First-principles data

Formula  Symmetry  System  Method  Remark  Result
Na2Nb4O11  No. 167  -  HSE06, on the structure from r²SCANh, of the electrons alone, at long wavelengths  -  refractive index n (HSE06) 2.249; optical birefringence from the HSE06 hybrid functional 0.079
Zr3Os  No. 121  -  DFT-r2SCAN  -  cell volume per atom 20.8 Å^3/atom
2H-AgGaO2  -  -  Boltzmann equation in r²SCAN  -  off-diagonal fraction κ_OD/κ_L at 300 K (BTE, r2SCAN) 0.88 %; lattice thermal conductivity anisotropy ratio κ_max/κ_min at 300 K (BTE, r2SCAN) 1.39; r2SCAN BTE phonon thermal conductivity κ_ph in the direction of poorest heat conduction at 300 K 20.38 W/(m K); average phonon linewidth-to-frequency ratio at 300 K from the Boltzmann transport equation with r2SCAN 1.45 %; isotropic average of the lattice thermal conductivity tensor at 300 K (Boltzmann transport, r2SCAN meta-GGA) 23.01 W/(m K)
cubic antiperovskite Ba3SnO  -  -  r²SCAN+rVV10  -  D_calc 5.65 g/cc; E_compound − E_competing phases -69 meV/atom; cohesive energy 4.27 eV/atom; electronic DOS g(E_F) 0.02 per eV per atom
Ba2LuIrO6  No. 225  -  DFT-r2SCAN  -  cell volume per atom 14.2 Å^3/atom
Rb3Ag3P2  R-3m  temperature: 300, mass of: Rb, mass: 23.0  Boltzmann equation in r²SCAN, with Rb's mass set to 23  -  κ_l,avg (300 K, BTE, r2SCAN, mass of one element modified) 0.85 W/(m K); lattice thermal conductivity along the most conductive direction at 300 K (BTE, r2SCAN, atomic mass of one element changed) 0.89 W/(m K); r2SCAN BTE phonon thermal conductivity κ_ph in the direction of poorest heat conduction at 300 K, with one element assigned a different mass 0.77 W/(m K); κ_lat anisotropy ratio (max/min) at 300 K from the r2SCAN phonon BTE with mass substitution on a single element 1.16; orientationally averaged lattice thermal conductivity κ_l at 300 K with monoisotopic elements and mass substitution on one species (Peierls–Boltzmann equation, r2SCAN) 0.85 W/(m K); average phonon linewidth-to-frequency ratio at 300 K from the r2SCAN Boltzmann transport equation with the mass of one element modified 4.29 %
Hg2CdZnS4  I-42m  -  r²SCAN+rVV10  -  D_calc 6.19 g/cc; E_compound − E_competing phases 29 meV/atom; cohesive energy 2.62 eV/atom
Zn2TiO4  P4322  -  at 0 K, r²SCAN+rVV10  -  max. clamped EO coefficient r_ij 0.25 pm/V; maximum n³r (clamped) 2.7 pm/V; clamped n³r/ε in the optimal direction (ε parallel to the applied field) 0.14 pm/V
AgCuZnGeTe4  I-4  (112) surface  DFT-r2SCAN  -  surface energy 0.36 J/m²
MgZr5Ru6  No. 164  spin-orbit: if heavy  phonons alone in r²SCAN, at 300 K  -  intrinsic (phonon-limited) resistivity ρ_e-ph at T = 300 K (r²SCAN plus SOC correction, if any) 8.03 μΩ cm; electron mean free path λ at 300 K (r2SCAN, with any SOC correction) 24.6 nm
PbVO3  P4mm  -  DFT-r2SCAN  -  bulk modulus B_0 65 GPa
Zn3Ga2Se6  No. 8  -  DFT-HSE06  -  ΔE_f -0.79 eV/atom
NiAsO3  No. 162  double counting: following, bands: r2scan, kelvin: 600, wavelength: 633  r²SCAN+DMFT at 600 K with no U on the anions, paramagnetic, at long wavelengths  -  long-wavelength refractive index from DMFT 2.071
YGa2  P6/mmm  -  DFT-r2SCAN  -  bulk modulus B_0 82 GPa
Ba3Ta4O12(310) surface  No. 229  -  DFT-r2SCAN  -  surface energy 1.29 J/m²
LiLa2RuO6  P21/c  -  time-dependent LDA  -  main EELS peak energy (TDDFT) 30.6 eV
Mg4CdSe5  No. 156  -  r²SCAN+rVV10  -  rigidity modulus 16 GPa; Young's modulus 44 GPa
Pd4Ga3Ge  No. 146  -  r²SCAN with the coupling to phonons  -  linear specific heat coefficient γ_el (r2SCAN, incl. any SOC correction) 4.54 mJ/(mol K²)
Zr4NbC5  I4/mmm  -  phonons alone in r²SCAN, at 300 K  -  electronic mean free path ℓ at T = 300 K calculated with r²SCAN 7.6 nm
RbCd4As3  R-3m  -  DFT-r2SCAN  -  bulk modulus B_0 39 GPa
Na2Cu5Si4O14  P-1  temperature: 300, mass of: Na, mass: 133.0  Boltzmann equation in r²SCAN+U, with Na's mass set to 133  without scattering by spins  average lattice thermal conductivity at 300 K (BTE, r2SCAN+U) with the atomic mass of one element changed 3.49 W/(m K); lattice thermal conductivity along the most conductive direction at 300 K from the Boltzmann transport equation (r2SCAN+U, atomic mass of one element changed) 4.84 W/(m K); smallest principal value of the lattice thermal conductivity tensor at 300 K from the Boltzmann transport equation with r²SCAN+U and a modified mass for one element 1.43 W/(m K); κ_L,max/κ_L,min at 300 K with the mass of one element modified (r²SCAN+U, BTE) 3.39; isotopically pure κ_lat at 300 K (orientational average, phonon BTE, r²SCAN+U, mass substitution on one element) 3.50 W/(m K); κ_lat(300 K) along the a axis from the BTE with r2SCAN+U force constants and mass substitution on one element 3.01 W/(m K)
BiInTe  No. 55  -  r²SCAN+rVV10  -  rigidity modulus 12 GPa; Young's modulus 30 GPa
SnGeO4  I-4  -  r²SCAN+rVV10, averaged at 300 K  -  average effective mass of holes 7.78 m_0
Y2AsS  No. 166  -  r²SCAN, from the Fermi surface  -  average plasma frequency 4.99 eV